Calculated properties

According to Boltzmann equation in r²SCAN+rVV10, LiScS2 (P63mc) (temperature: 300, grain: 20) has a mean lattice thermal conductivity at 300 K by the Boltzmann equation in r2SCAN of 11.54 W/(m K), a lattice thermal conductivity in its worst direction at 300 K by the Boltzmann equation in r2SCAN of 5.70 W/(m K), a ratio of the best direction's lattice thermal conductivity to the worst's at 300 K by the Boltzmann equation in r2SCAN of 2.54, a mean width of the phonons, as a share of their frequency, at 300 K by the Boltzmann equation in r2SCAN of 1.40 %, a share of the lattice thermal conductivity that is tunnelling between modes at 300 K by the Boltzmann equation in r2SCAN of 1.17 % and a mean lattice thermal conductivity in r2SCAN with dispersion forces at 300 K in grains of 20 nm of 4.5 W/(m K).
At the Boltzmann equation in r²SCAN+rVV10 level, Al2KGeAs (P63mc, no. 186) (temperature: 300) shows a mean lattice thermal conductivity at 300 K by the Boltzmann equation in r2SCAN of 6.16 W/(m K), a lattice thermal conductivity in r2SCAN with dispersion forces at 300 K in the worst direction of 1.90 W/(m K), a ratio of the lattice thermal conductivity in r2SCAN with dispersion forces at 300 K in the best direction to that in the worst of 4.4, a mean width of the phonons, as a share of their frequency, in r2SCAN with dispersion forces at 300 K of 1.3 % and a share of the lattice thermal conductivity that is tunnelling between modes at 300 K by the Boltzmann equation in r2SCAN of 1.55 %.